crystal, space group, system, theory, result
SnZrNi₂O₆, No. 146, -, r2SCAN+U, m_e* in the ab plane 0.55 m_e; electron effective mass along c 0.64 m_e
Al₂Ga₄Zn, No. 11, -, DFT-r2SCAN, V/N 17.6 Å³/atom
Rh₄MnNb₃, No. 51, -, DFT-r2SCAN, D(E_F) 0.67 per eV per atom
Y₆SrTe₈, No. 225, -, r2SCAN+rVV10, real part ε_1 of the complex permittivity for 633 nm light 3.3; Im(ε) at 633 nm 1.5
Ru₂MgP₂, No. 139, -, DFT-r2SCAN, Ru quadrupolar coupling magnitude 0.995 MHz; highest nuclear quadrupole resonance frequency of ruthenium 0.299 MHz; phosphorus electric field gradient (V_zz) 1.30 ×10²¹ V/m²; η_Q(P) 0.00
Ga₂CuPt₄Ni, No. 123, -, DFT-r2SCAN, "Drude plasma energy ħΩ_p 4.39 eV; RMS Fermi velocity 4.52 ×10⁵ m/s; ρ_0λ product 13.6 ×10⁻¹⁶ Ω m²; minimum plasma frequency 3.35 eV; ω_p,max 4.83 eV; ρλ product along the best axis 11.2 ×10⁻¹⁶ Ω m²"
Li2ThCl8, C2/m, -, DFT-HSE06, calculated energy gap 3.99 eV
TlPb2Br5, I4/mcm, -, r2SCAN+rVV10, V/N 30.7 Å³/atom
Bi₄Pt₂Sr, No. 136, -, r2SCAN+rVV10, N(E_F) with SOC 0.47 per eV per atom
Nb₂Mg₂O₇, No. 2, -, r2SCAN shifted to the HSE06 gap, refractive index at 589 nm at 53° to the c axis 1.96; refractive index for 589 nm light polarised at an angle of 13° to the a-axis 1.97; principal refractive index at 589 nm (36° from b) 2.03
TaFe4Sn, F-43m, -, DFT-r2SCAN, formation enthalpy -0.02 eV per atom
Fr2EuAgF6, Fm-3m, 151Eu Mössbauer spectrum, DFT-r2SCAN, chemical isomer shift of europium with respect to EuF₃ 1.0 mm/s
AgGa4, Cmcm, -, DFT-r2SCAN, 400–700 nm absorption cross section per volume of a sphere in water in the small-particle limit 7.2 μm²/μm³; 700–1350 nm absorption cross section per volume of a sphere in water in the small-particle limit 2.9 μm²/μm³
Pb₂O₃, No. 14, -, r2SCAN+SOC, r2SCAN E_g w/ SOC 1.39 eV
Au₂NiSc, No. 119, -, DFT-r2SCAN, ε_2 at 3 eV excluding the intraband (Drude) term 17; ε_2 at 5 eV excluding the intraband (Drude) term 6.7
Sn₄Ir₃NiLa₂, No. 115, 119Sn Mössbauer spectrum, DFT-r2SCAN, site-averaged isomer shift δ_IS (CaSnO₃ or SnO₂ reference) 1.57 mm/s
AlPd₈P₂, No. 12, -, DFT-r2SCAN, ε_2 at 3 eV excluding the intraband (Drude) term 9.7; ε_2 at 5 eV excluding the intraband (Drude) term 6.6
AuPd₂V, No. 63, -, DFT-r2SCAN, largest magnetic moment from the spin density integrated over an atomic sphere 2.05 μ_B
AuPt₂Ca₄, No. 166, -, DFT-r2SCAN, real part ε_1 of the complex permittivity for 633 nm light -2.1; Im(ε) at 633 nm 8.6
CdNa₄TeO₆, No. 5, -, DFT-r2SCAN, energy above the hull (EAH) 0.0 meV/atom; cohesive energy (E_coh) 3.71 eV per atom; theoretical density 4.80 g cm⁻³; ΔE_f with SOC -1.648 eV per atom
Y₈Ge₃AsS₄, No. 166, -, DFT-r2SCAN, ε_2 at 3 eV excluding the intraband (Drude) term 8.2; ε_2 at 5 eV excluding the intraband (Drude) term 7.1
CoRb₃Cl₅, No. 140, -, DFT-HSE06, highest Co on-site moment magnitude within atom-centered spheres 2.58 μ_B
C₁₂H₁₇PS, No. 1, -, r2SCAN+rVV10 shifted to the HSE06 gap, "threshold energy for direct absorption of 1 per micrometer 4.45 eV; calculated excess of the optical onset over the energy gap 0.04 eV; threshold energy for direct absorption of 10 per micrometer 5.47 eV; linear absorption coefficient (direct transitions, 589 nm) 0.00 per μm; ideal solar cell efficiency for a 0.5 μm thick absorber with direct absorption only 0.0 %"
C₆H₁₄N₄O₈S₂, No. 9, -, r2SCAN+rVV10, formation enthalpy -0.66 eV per atom